DFT results

Crystal  Symmetry  Case  Functional  Remark  Result
MnHgS2  Pmc21, No. 26  -  r2SCAN+rVV10  not the ground state  E_f -0.69 eV/atom
ordered Sn0.625Ge0.375  P1, No. 1  -  hybrid DFT (HSE06)  -  average volume per atom 27.1 Å³/atom
CsKWO2F4  Cm, No. 8  +3% biaxial strain in the (001) plane, other dimensions held  rev-vdW-DF2  -  energy difference ΔE with respect to the unstrained lattice 5.261 meV/atom; mean biaxial stress (tension positive) 1.525 GPa
SrGe2P2  C2/m  -  r2SCAN+rVV10  -  a 6.712 Å; lattice parameter b 3.880 Å; cell parameter along the c axis 8.677 Å; density 4.485 g cm⁻³; ⟨d_NN⟩ 2.617 Å; average distance from Sr to its 6 nearest neighbors 3.027 Å
Ta2Nb3VN6  P-6m2, No. 187  -  PET-OMat-S (machine-learned potential)  without LO-TO splitting  top zone-centre optical mode 651 1/cm
BaSrMo2O8  I-4m2  -  HSE06+BSE  -  E_b (lowest direct exciton) 2.150 eV; lowest bright exciton energy 3.654 eV; n(589 nm) with excitonic effects 1.858
V2Ru2Co3Pt  Fmmm, No. 69  -  DFT (r2SCAN)  -  E_f -0.12 eV/atom
CaPtPb2O6  Cmmm, No. 65  +3% uniaxial strain along [100]  DFT (r2SCAN)  -  lowest zone-centre optic mode frequency (negative when imaginary) 63.58 1/cm
ordered GaTe0.5S0.5  P63mc, No. 186  at 4 GPa  r2SCAN+D3(BJ)  -  calculated lowest direct bandgap 0.945 eV
PoGa2S4  I4/m  +1.2% biaxial strain in the (001) plane  DFT (r2SCAN)  -  lowest zone-centre optic mode frequency (negative when imaginary) 92.29 1/cm; average high-frequency dielectric constant 6.449; isotropically averaged refractive index n(λ → ∞) 2.540; optical birefringence (extraordinary minus ordinary) -0.367
ZrMoRu  I4mm, No. 107  on the lattice of ZrTaRu  WC  -  DOS within ~0.2 eV of E_F 1.444 states/eV per atom; mean carrier speed at the Fermi energy 2.535 10⁵ m/s
TiCoNiAl  Pmmm  -  PET-OMat-S (machine-learned potential)  -  average volume per atom 12.6 Å³/atom
InGa2AlP4  P-42m  +0.5% biaxial strain in the (001) plane  DFT (PBEsol)  doubtful  static dielectric constant κ 12.6
Cu3GeN  Pm-3m, No. 221  -  DFT (PBEsol)  -  lowest zone-centre optic mode frequency (negative when imaginary) -78.15 1/cm
Mg2Sc3TiC2Sn2  Fmmm, No. 69  -  PBEsol+DMFT  -  calculated band gap 0.00 eV
ordered SnSi0.5Ge0.5Se3  R3, No. 146  -  DFT (PBEsol)  -  DOS within ~0.4 eV of E_F 0.397 states/eV per atom; polycrystalline shear modulus in the Voigt-Reuss-Hill approximation 16.17 GPa; polycrystalline Young's modulus (Hill) 43.81 GPa; maximum phonon frequency at Γ (simulation cell) 291.5 1/cm; enthalpy of mixing ΔH_mix from the R-3 end members SnGeSe3 and SnSiSe3 7.393 meV/atom; Poisson's ratio (Hill) 0.354
LuZn2SbSO5  P1  -  MACE-MPA-0+D3(BJ) (machine-learned potential)  without LO-TO splitting  top zone-centre optical mode 648 1/cm
Cu5Bi  C2/m, No. 12  -  DFT (PBEsol)  without LO-TO splitting  top zone-centre optical mode 217 1/cm
YGaN2  P-4m2, No. 115  -  DFT (r2SCAN)  -  E_f -1.00 eV/atom
thortveitite-type cobalt(II) pyroarsenate  -  at 5 GPa  DFT (r2SCAN)  -  lowest zone-centre optic mode frequency (negative when imaginary) -283.2 1/cm
ordered SrAgP0.5As0.5  P-6m2, No. 187  at 1 GPa  r2SCAN+D4  -  average volume per atom 23.4 Å³/atom
Zr6CuSn  Pm-3, No. 200  -  PET-OMat-S (machine-learned potential)  -  polycrystalline shear modulus in the Voigt-Reuss-Hill approximation 48.23 GPa; polycrystalline Young's modulus (Hill) 124.6 GPa; elastic constant C11 207.5 GPa; elastic constant C12 45.91 GPa; elastic constant C44 33.69 GPa; Poisson's ratio (Hill) 0.292
Si4C3Ge  P-43m  -1.5% biaxial strain in the (001) plane  MS-PBEl  doubtful: the k-mesh, or the interpolation on it, may be too coarse  DOS within ~0.2 eV of E_F 0.132 states/eV per atom
K2OsO2Cl4  I4/mmm  -  MACE-MPA-0+D3(BJ) (machine-learned potential)  -  E_f -1.49 eV/atom